Compound & Space group & Theory & Result \\
\hline
Mg4CsPAs2 & P4/mmm & DFT-PBEsol & elastic tensor component C13 11.04 GPa; elastic tensor component C33 42.01 GPa; elastic tensor component C44 12.34 GPa; Poisson's ratio (Voigt–Reuss–Hill average) 0.218; longitudinal sound velocity vl (polycrystalline) 4.151 km s⁻¹; transverse elastic wave velocity in the polycrystal 2.493 km s⁻¹ \\
TaGeSe2 & P-6m2 & DFT-HSE06 & elastic tensor component C13 25.53 GPa; elastic tensor component C33 186.6 GPa; elastic tensor component C44 12.72 GPa; Poisson's ratio (Voigt–Reuss–Hill average) 0.298 \\
TiAg2BeSe4 & I-42m & DFT-PBEsol & elastic tensor component C13 56.38 GPa; elastic tensor component C33 77.92 GPa; elastic tensor component C44 9.83 GPa; Poisson's ratio (Voigt–Reuss–Hill average) 0.418; longitudinal sound velocity vl (polycrystalline) 3.845 km s⁻¹; transverse elastic wave velocity in the polycrystal 1.446 km s⁻¹ \\
NiAgCu2 & P4mm & DFT-PBEsol & elastic tensor component C13 157.2 GPa; elastic tensor component C33 172.8 GPa; elastic tensor component C44 94.54 GPa; polarization-averaged intraband plasma energy 5.865 eV; Drude plasma frequency for light polarized in the basal plane 5.833 eV; intraband plasma frequency ωp (E ∥ c) 5.929 eV \\
Pb4CdSTe4 & R-3m & DFT-PBEsol & elastic tensor component C13 39.15 GPa; elastic tensor component C33 67.76 GPa; elastic tensor component C44 27.37 GPa; Poisson's ratio (Voigt–Reuss–Hill average) 0.314; longitudinal sound velocity vl (polycrystalline) 3.094 km s⁻¹; transverse elastic wave velocity in the polycrystal 1.610 km s⁻¹ \\
AlSc3O6 & R-3 & DFT-PBEsol & elastic tensor component C13 138.2 GPa; elastic tensor component C33 262.4 GPa; elastic tensor component C44 88.10 GPa; Poisson's ratio (Voigt–Reuss–Hill average) 0.293; longitudinal sound velocity vl (polycrystalline) 8.877 km s⁻¹; transverse elastic wave velocity in the polycrystal 4.800 km s⁻¹ \\
Li2AgBiI6 & R3 & DFT-PBEsol & elastic tensor component C13 9.66 GPa; elastic tensor component C33 23.11 GPa; elastic tensor component C44 6.17 GPa; Poisson's ratio (Voigt–Reuss–Hill average) 0.304; longitudinal sound velocity vl (polycrystalline) 2.216 km s⁻¹; transverse elastic wave velocity in the polycrystal 1.175 km s⁻¹ \\
BeNaP & P4/nmm & DFT-PBEsol & elastic tensor component C13 25.37 GPa; elastic tensor component C33 74.70 GPa; elastic tensor component C44 36.29 GPa; Poisson's ratio (Voigt–Reuss–Hill average) 0.211; longitudinal sound velocity vl (polycrystalline) 6.816 km s⁻¹; transverse elastic wave velocity in the polycrystal 4.124 km s⁻¹ \\
Al3AsSb2 & P3m1 & DFT (LDA) & elastic tensor component C13 33.57 GPa; elastic tensor component C33 120.1 GPa; elastic tensor component C44 28.98 GPa; Poisson's ratio (Voigt–Reuss–Hill average) 0.273; Vickers hardness (empirical model) 4.961 GPa; longitudinal sound velocity vl (polycrystalline) 5.004 km s⁻¹ \\
Zn2MgS2Se & P3m1 & DFT-PBEsol & elastic tensor component C13 41.76 GPa; elastic tensor component C33 116.2 GPa; elastic tensor component C44 20.99 GPa; Poisson's ratio (Voigt–Reuss–Hill average) 0.330; longitudinal sound velocity vl (polycrystalline) 5.095 km s⁻¹; transverse elastic wave velocity in the polycrystal 2.565 km s⁻¹ \\
Na2Ca2SeTeF2 & P4mm & DFT-HSE06 & elastic tensor component C13 29.56 GPa; elastic tensor component C33 74.68 GPa; elastic tensor component C44 11.29 GPa; Poisson's ratio (Voigt–Reuss–Hill average) 0.329; longitudinal sound velocity vl (polycrystalline) 4.263 km s⁻¹; transverse elastic wave velocity in the polycrystal 2.154 km s⁻¹ \\
ZnRuTi2 & P4/mmm & rev-vdW-DF2 & elastic tensor component C13 124.7 GPa; elastic tensor component C33 189.6 GPa; elastic tensor component C44 81.48 GPa; Poisson's ratio (Voigt–Reuss–Hill average) 0.297; longitudinal sound velocity vl (polycrystalline) 5.973 km s⁻¹; transverse elastic wave velocity in the polycrystal 3.212 km s⁻¹ \\
CuNbAl2 & P4/mmm & DFT-r2SCAN & elastic tensor component C13 92.37 GPa; elastic tensor component C33 251.9 GPa; elastic tensor component C44 101.4 GPa; Poisson's ratio (Voigt–Reuss–Hill average) 0.236; longitudinal sound velocity vl (polycrystalline) 6.800 km s⁻¹; transverse elastic wave velocity in the polycrystal 3.998 km s⁻¹ \\
Al2In2Sb3As & P-4m2 & DFT-PBEsol & elastic tensor component C13 39.42 GPa; elastic tensor component C33 74.76 GPa; elastic tensor component C44 33.61 GPa; Poisson's ratio (Voigt–Reuss–Hill average) 0.283; Vickers hardness (empirical model) 3.946 GPa; longitudinal sound velocity vl (polycrystalline) 4.160 km s⁻¹ \\
AlAuS2 & R-3m & DFT-PBEsol & elastic tensor component C13 55.52 GPa; elastic tensor component C33 352.1 GPa; elastic tensor component C44 12.44 GPa; Poisson's ratio (Voigt–Reuss–Hill average) 0.342 \\
TiTa4C2N3 & P3m1 & DFT-PBEsol & elastic tensor component C13 122.3 GPa; elastic tensor component C33 816.2 GPa; elastic tensor component C44 128.3 GPa; highest spin magnetic moment among all atomic sites 0.311 μ_B; Poisson's ratio (Voigt–Reuss–Hill average) 0.256; longitudinal sound velocity vl (polycrystalline) 6.583 km s⁻¹ \\